Computed values

Within PBEsol, tetragonal AlRh$_{2}$Ir (space group P4/mmm, #123) is found to have a formation energy of -0.42 eV/atom.
Within SevenNet-l3i5+D3(BJ) (machine-learned potential), tetragonal BiScSr$_{2}$O$_{6}$ (space group P4/mmm, #123) is found to have a formation energy of -2.44 eV/atom.
In3Ga3B2N8 (space group P3m1) was studied in MACE-MPA-0 (machine-learned potential), where its formation energy equals -0.06 eV/atom.
Within MACE-MPA-0 (machine-learned potential), trigonal Hf$_{2}$S$_{2}$SeTe (space group P3m1, #156) (remark: doubtful: it includes the strain energy of another functional's geometry) is found to have a formation energy of -1.16 eV/atom.
Within SevenNet-0 (machine-learned potential), hexagonal InNaPCl (space group P$\bar{6}$m2, #187) is found to have a formation energy of -0.48 eV/atom.
ZnAuGe2 (space group Pmn21) was studied in PET-OMAD-S (machine-learned potential) (remark: doubtful: it relaxed to a cell whose proportions differ from the given one's by over 8%), where its formation energy equals 0.08 eV/atom.
hexagonal AlBNP (space group P$\bar{6}$m2, #187) was studied in PBE+D3, where its formation energy equals -0.50 eV/atom.
rhombohedral PbSi$_{4}$C$_{5}$ (space group R3m, #160) was studied in SevenNet-l3i5 (machine-learned potential), where its formation energy equals 0.23 eV/atom.
violarite (FeNi2S4) (space group Fd-3m) was studied in PBEsol, where its formation energy equals -0.49 eV/atom.
Within SevenNet-l3i5 (machine-learned potential), monoclinic Pt$_{3}$PdGeSi$_{3}$ (space group Pm, #6) is found to have a formation energy of -0.61 eV/atom.
Within AM05, rhombohedral AuNi (space group R$\bar{3}$m, #166) is found to have a formation energy of 0.25 eV/atom.
ZrSiO4 (space group P4/mmm) was studied in r2SCAN, where its formation energy equals -2.47 eV/atom. As measured, ZrSiO4 (zircon, I41/amd) has a formation enthalpy of -2033.4 kJ/mol.
trigonal Al$_{8}$Se$_{5}$S$_{3}$ (space group P3m1, #156) was studied in PBE+D3(BJ), where its formation energy equals -0.74 eV/atom.
Within PBE, orthorhombic Ti$_{2}$NbHfSi$_{4}$ (space group Pmmm, #47) is found to have a formation energy of -0.45 eV/atom.
Within r2SCAN+rVV10, rhombohedral GeInSbS$_{4}$ (space group R3m, #160) is found to have a formation energy of -0.46 eV/atom.
Within PBEsol, monoclinic Ti$_{3}$HfS$_{8}$ (space group Cm, #8) is found to have a formation energy of -1.27 eV/atom.
orthorhombic TiSnO$_{2}$S (space group Pmm2, #25) was studied in LDA, where its formation energy equals -1.95 eV/atom.
rhombohedral TlAgGe$_{2}$O$_{6}$ (space group R$\bar{3}$, #148) was studied in SevenNet-0 (machine-learned potential), where its formation energy equals -1.09 eV/atom.
Within MACE-MPA-0 (machine-learned potential), rhombohedral Al$_{7}$GaAu$_{4}$ (space group R3m, #160) is found to have a formation energy of -0.41 eV/atom.
Within PET-OMat-S (machine-learned potential), tetragonal PtFe$_{6}$Mn (space group P4/mmm, #123) is found to have a formation energy of 0.01 eV/atom.
orthorhombic PbBaPI (space group Pmm2, #25) was studied in r2SCAN, where its formation energy equals -0.83 eV/atom.
Fe6GaBi (space group P-6m2) was studied in r2SCAN+rVV10 (remark: doubtful: it includes the strain energy of another functional's geometry), where its formation energy equals 0.15 eV/atom.
trigonal Si$_{3}$C$_{2}$Ge (space group P3m1, #156) was studied in PET-OMat-S (machine-learned potential), where its formation energy equals 0.19 eV/atom.
tetragonal Nb$_{5}$TaTiN$_{7}$ (space group I4mm, #107) was studied in PBEsol (remark: doubtful: it includes the strain energy of another functional's geometry), where its formation energy equals -1.50 eV/atom.
Within revTPSS, Pt4B3 (space group C2/c) (remark: doubtful: it includes the strain energy of another functional's geometry) is found to have a formation energy of -0.06 eV/atom.
tetragonal IrW (space group P4/mmm, #123) was studied in RPBE, where its formation energy equals -0.27 eV/atom.
Within rev-vdW-DF2, monoclinic Zr$_{4}$Se$_{5}$S$_{3}$ (space group Cm, #8) is found to have a formation energy of -1.34 eV/atom.
Within PBE, cubic NiIrSi (space group F$\bar{4}$3m, #216) is found to have a formation energy of 0.01 eV/atom.
tetragonal CoRuMoTi$_{3}$ (space group P4mm, #99) was studied in PBE, where its formation energy equals -0.41 eV/atom.
TiTaVSi6 (space group P2) was studied in PBE, where its formation energy equals -0.52 eV/atom.
orthorhombic Mn$_{3}$YBa$_{2}$O$_{7}$ (space group Pmmm, #47) was studied in PBE+U, where its formation energy equals -2.67 eV/atom.
cubic HfGe (space group Fm$\bar{3}$m, #225) was studied in optB86b-vdW, where its formation energy equals -0.62 eV/atom.